DFT results

Formula, Symmetry, Theory, Mixing energy relative to CoNiB and CoPtB in the Fmmm structure [meV/atom]
Co2NiPtB2, Fmm2, PET-OMat-S (machine-learned potential), -20.93